DFT results

4H-polytype SiC, (0001) surface with bilayer steps, remaining dangling bonds terminated by H, reaction BH3(g) → BH2* + H* (dissociative adsorption; BH2 goes to the C atom and H to the Si atom) at an atom of a step's edge and a top atom bonded to it (bare C and bare Si), 2.62 nm² surface cell; r2SCAN+rVV10 (remark: this method missed its lab check on barriers; no saddle was found; the barrier from the intact adsorbed state is unknown); forward barrier from the beginning of the reaction path 0.00 eV